Simulation summary

- rutile-type GeO2(110) slab with 3.7 HCl per nm² adsorbed on its originally bare surface, 1.07 nm^2 surface supercell: r2SCAN+rVV10 (remark: sensitive to the slab's thickness) ⟨q_Bader⟩ before modification, surface O sites taking up 1 added H -1.23 e, average Bader charge on surface O atoms with 1 added H, after surface modification -1.25 e, ⟨d(O–Ge)⟩ of the intact back bonds before modification for surface O bonded to 1 of the added H atoms 1.787 Å, final mean length of surviving O–Ge back bonds at surface O coordinated by 1 added H 1.920 Å
- a-In-Zn-O (cation ratio In:Zn = 5:1), O atom (neighbours In at 2.02 Å (which has 5 O), In at 2.09 Å (5 O), In at 2.10 Å (3 O); 2.88 Å from the defect) at an O vacancy (charge 0; the missing O was bonded to 1 In and 2 Zn; nearest metals In at 1.7 Å, Zn at 1.7 Å, Zn at 2.6 Å, In at 3.5 Å and In at 3.6 Å), 1 eV broadening, energies calibrated against the measured ZnO peak: r2SCAN with a full core hole (remark: such values missed their lab check; a learned potential made the glass) O K-edge onset energy (σ = 0.25 Mb) 531.24 eV, centroid energy of the O K-edge absorption spectrum between 528 and 548 eV 538.32 eV, X-ray absorption peak energy E_p (O K edge, 1st of 4 peaks) 534.1 eV, O K-edge XAS peak position (peak 2 of 4) 538.0 eV, energy of the 3rd of 4 peaks in the O K-edge XAS spectrum 540.6 eV, O K-edge NEXAFS peak position (4th of 4) 546.9 eV
- substitutional iron (Fe_Ga) near the interface in an amorphous Al2O3-on-InGa3Zn2O8 stack, both layers amorphous, 0.4 Å into the amorphous InGa3Zn2O8 from interface 1, at a site bonded to 4 O, Fermi level at the VBM of amorphous InGa3Zn2O8, against bcc Fe and α-Ga: HSE06 (remark: one site in one model; includes a wider rearrangement of the stack; not converged with the cell's size; an unsure charge correction; a hybrid's energy for a metal is a doubtful reference; not checked against measurements) E_f (q = +3) -3.12 eV, E_f (q = +2) -2.34 eV, E_f (q = +1) -1.27 eV
- gaseous VF4, name: vanadium tetrafluoride: binary-encounter-Bethe (BEB) theory on G0W0 levels//ωB97X-D3(BJ) (remark: not checked against measurements; a structure keeps a stray imaginary mode) peak electron-impact total ionization cross section (TICS) 7.86 Å², electron energy at which the ionization cross section peaks 120 eV
- CHF3 adsorbed on bare rutile SnO2(110), coverage 0.78 per nm², intact: HSE06-D3//r2SCAN+rVV10 (remark: not checked against measurements; depends on the slab's thickness) E_ads (negative for stable adsorption) -0.61 eV
- wurtzite AlN alloyed with Li and Hf at 2.08% and 4.17% of the cation sites, respectively, zero stress, one Al45Hf2LiN48 SQS supercell, best unconstrained minimum-energy path found for switching 48 f.u.: PBEsol (remark: not checked against measurements) polarization reversal barrier 79.0 meV per formula unit
- aqueous oxidation of the Si-C bond in SiF3-CH2SiH3, a cluster model of SiC or SiCO, by H2O2 with F⁻, multi-step oxidation pathway, 3 extra explicit waters, 1 mol L⁻¹ pre-associated etchant: ωB97M-V/C-PCM//B3LYP-D4 (remark: this method missed its lab check; in ωB97M-V/SMD it lies below a neighboring minimum, so is no barrier from that side) G(TS2) − G(separated reactants) at 25 °C (TS2: Si–O formation + 2 H transfers) 49.2 kJ mol⁻¹
- MgZnO2 in space group Pmc2₁ doped to 1.3×10²¹ cm⁻³ with Hf on the Mg sublattice (6.25% of sites), ordered alloy, periodically repeated neutral dopants, lattice constants fixed at the undoped r2SCAN values, no SOC: r²SCAN (remark: the same calculation in HSE06 missed its lab check) height of the Fermi level above the valence band top 4.104 eV, energy upshift ΔE of the fundamental absorption edge 1.471 eV, optical m* for n-type carriers 0.607 m0, plasma energy E_p without background dielectric screening 2.45 eV
- Si2H6 on clean GaN(10-10), adsorbed without dissociation, 1.01/nm²: rev-vdW-DF2//r2SCAN+rVV10 (remark: not checked against measurements; at best metastable, as a reacted form is lower in r2SCAN+rVV10) E_ads (negative for stable adsorption) -0.63 eV
- α-cristobalite SiO2(101) with a single-silanol density of 4.9 nm⁻², band of the bend of OH bonded to Si (mixed with the Si-O stretch of OH bonded to Si; motion of the slab's own bonds; 2 modes per cell) at the reacting site before the step Ru(chd)(CO)3 → Ru(chd)(CO)2* + CO (chd = 1,3-cyclohexadiene), supercell cross-section 1.6 nm²: rev-vdW-DF2 (remark: such values missed their lab check in r2SCAN+rVV10) intensity-weighted average harmonic wavenumber 975 cm-1
- gaseous TaF4Cl, name: chlorotetrafluorotantalum: binary-encounter-Bethe (BEB) theory on G0W0 levels//ωB97X-D3(BJ) (remark: not checked against measurements) electron-impact TICS at 200 eV 9.96 Å², electron-impact TICS at 500 eV 6.42 Å², electron-impact TICS at 1000 eV 4.05 Å²
- adsorbate-free Au(111) surface, ordered monolayer of the alkyne C8H6 (R-C≡CH → RCC* + ½ H2, R = phenyl), 2-molecule cell, 4.58 molecules/nm²: r2SCAN+rVV10 on rev-vdW-DF2 geometries (remark: not checked against measurements; without the herringbone reconstruction) SAM formation energy per molecule vs the unfunctionalized surface and gas-phase precursor (negative if exothermic) -0.34 eV, substrate work function before coating 5.29 eV